Computed values

We ran r2SCAN+rVV10 with HSE06 band edges on cubic indium phosphide (110) covered by rhombohedral RbDyS2 (10-14) (remark: 4f levels left out) and found that its valence-band edge of the film above that of the substrate is -0.937 eV and its conduction-band edge of the film above that of the substrate is 0.821 eV.

We ran r2SCAN+rVV10 with HSE06 band edges on Pm-3m YAg(110) on P63mc GaN(11-20) (remark: this method failed a lab check: a barrier's change between two metals on one substrate) and found that its barrier height ΦBn is 1.12 eV and its barrier height ΦBp is 2.08 eV.

We ran r2SCAN+rVV10 with HSE06 band edges on cubic KHgF3 (110) covered by tetragonal barium orthoplumbate (001) and found that its valence-band edge of the film above that of the substrate is 0.293 eV and its conduction-band edge of the film above that of the substrate is 0.536 eV.

We ran r2SCAN+rVV10 on rhombohedral Sb2TeSe2 (0001) on a trigonal magnesium iodide (0001) substrate and found that its work of separation per unit area is 0.237 J/m2, its smallest cross-interface atomic separation is 4.15 angstrom and its dipole-induced potential shift at the interface is 0.0366 eV.

When cubic silicon (110) covered by tetragonal magnesium germanium phosphide (100), fit 2 is calculated with r2SCAN+rVV10 with HSE06 band edges, the valence-band edge of the film above that of the substrate is -0.683 eV and the conduction-band edge of the film above that of the substrate is 0.287 eV.

We ran r2SCAN+rVV10 on Im-3m Cr(111) on R-3m Bi2Te2S(0001) and found that its smallest cross-interface atomic separation is 2.72 angstrom and its dipole-induced potential shift at the interface is -0.804 eV.

We ran r2SCAN+rVV10 on C-terminated tungsten carbide (0001) (tungsten carbide structure) with a strontium (001) overlayer and found that its interface separation energy is 3.08 J/m2, its work of adhesion (capped at twice the metal surface energy) is 0.837 J/m2, its contact angle θ is 0 deg and its metal–substrate distance is 1.85 angstrom.

When orthorhombic dicobalt silicide (100) on a monoclinic bismuth vanadate (010) substrate is calculated with r2SCAN+rVV10, the smallest cross-interface atomic separation is 1.79 angstrom and the dipole-induced potential shift at the interface is -1.19 eV.